DFT results

formula & case & theory & remark & result \\
\hline
a-TiO2 (4.1 OH/nm²) & inhibitor layer of 3-hexyne (bound by hexyne + H* → C6H11*), supercell area of 1.46 nm² & r2SCAN+rVV10 & this method missed its lab check on layers' densities and losses; one patch of a glass that a learned potential made; sensitive to the site & full-layer coverage, until sites run out or further molecules gain over 0.7 eV less than the first 2.7 molecules per nm² \\
dried amorphous SiO2 surface exposing strained Si sites (free OH density 1.4 nm⁻²) & inhibitor layer of aniline (bound by aniline → C6H6N* + H*, opening a bond of the surface), supercell area of 1.45 nm² & r2SCAN+rVV10 & this method missed its lab check on layers' densities and losses; one more molecule would fit; one patch of a glass that a learned potential made; sensitive to the site; the slab has a lower form & full-layer coverage, until sites run out or further molecules gain over 1.2 eV less than the first 1.4 molecules per nm² \\
clean (110) facet of W & inhibitor layer of 1-hexene (bound by BuCHCH2 → C6H11* + ½ H2), supercell area of 1.48 nm² & optB88-vdW//r2SCAN+rVV10 & r2SCAN+rVV10 missed its lab check on layers' densities and losses & full-layer coverage, until sites run out or further molecules gain over 1.9 eV less than the first 4.0 molecules per nm² \\
clean (0001) facet of Ru & inhibitor layer of pinacolborane (bound by HBpin → BC6H12O2* + ½ H2), supercell area of 1.57 nm² & RPBE//r2SCAN+rVV10 & r2SCAN+rVV10 missed its lab check on layers' densities and losses & full-layer coverage, until sites run out or further molecules gain over 1.6 eV less than the first 2.5 molecules per nm² \\
a-HfO2 (6.7 OH/nm²) & inhibitor layer of trimethylamine (bound by NMe3 → NMe3*), supercell area of 1.19 nm² & r2SCAN+rVV10 & this method missed its lab check on layers' densities and losses; one more molecule would fit; one patch of a glass that a learned potential made; this layer may not form & full-layer coverage, until sites run out or further molecules gain over 0.5 eV less than the first 1.7 molecules per nm² \\
bare TiN(100) & inhibitor layer of hexanethiol (bound by HexSH → C6H13S* + ½ H2), 1.78 nm² cell & RPBE//r2SCAN+rVV10 & r2SCAN+rVV10 missed its lab check on layers' densities and losses & full-layer coverage, until sites run out or further molecules gain over 0.9 eV less than the first 5.0 molecules per nm² \\
Si(100)-(2×1) with H-Si-Si-H surface dimers (one H per dimer atom) & inhibitor layer of ethanol (bound by EtOH → C2H5O* + H*, opening a bond of the surface), supercell area of 1.18 nm² & optB88-vdW//r2SCAN+rVV10 & r2SCAN+rVV10 missed its lab check on layers' densities and losses; this layer may not form & full-layer coverage, until sites run out or further molecules gain over 0.5 eV less than the first 3.4 molecules per nm² \\
clean (0001) facet of Co & inhibitor layer of 3-hexyne (bound by hexyne → C6H9* + ½ H2), supercell area of 1.47 nm² & optB88-vdW//r2SCAN+rVV10 & r2SCAN+rVV10 missed its lab check on layers' densities and losses & full-layer coverage, until sites run out or further molecules gain over 2.0 eV less than the first 3.4 molecules per nm² \\
a-Al2O3 (7.2 OH/nm²) & inhibitor layer of bis(dimethylamino)dimethylsilane (bound by SiMe2(NMe2)2 + H* → SiC4H12N* + C2H7N), supercell area of 1.11 nm² & HSE06-D3(BJ)//r2SCAN+rVV10 & r2SCAN+rVV10 missed its lab check on layers' densities and losses; one patch of a glass that a learned potential made; the full layer is bonded otherwise than a lone molecule; the slab has a lower form & full-layer coverage, until sites run out or further molecules gain over 0.6 eV less than the first 1.8 molecules per nm² \\
clean (110) facet of Mo & inhibitor layer of imidazole (bound by imidazole → C3H3N2* + ½ H2), supercell area of 1.54 nm² & r2SCAN+rVV10 & this method missed its lab check on layers' densities and losses & full-layer coverage, until sites run out or further molecules gain over 2.0 eV less than the first 5.9 molecules per nm² \\
bare Cu(111) & inhibitor layer of octylphosphonic acid (bound by OctPO3H2 → PC8H18O3* + ½ H2), 1.48 nm² cell & optB88-vdW//r2SCAN+rVV10 & r2SCAN+rVV10 missed its lab check on layers' densities and losses & full-layer coverage, until sites run out or further molecules gain over 1.4 eV less than the first 5.4 molecules per nm² \\
(0001) facet of hexagonal La2O3 bearing 10.0 hydroxyl (OH) groups per square nanometer & inhibitor layer of aniline (bound by aniline + OH* → C6H6N* + H2O), supercell area of 1.20 nm² & r2SCAN+rVV10 & this method missed its lab check on layers' densities and losses; sensitive to the site; the full layer is unfavourable at 200 °C and 100 Pa; the slab has a lower form & full-layer coverage, until sites run out or further molecules gain over 0.6 eV less than the first 3.3 molecules per nm² \\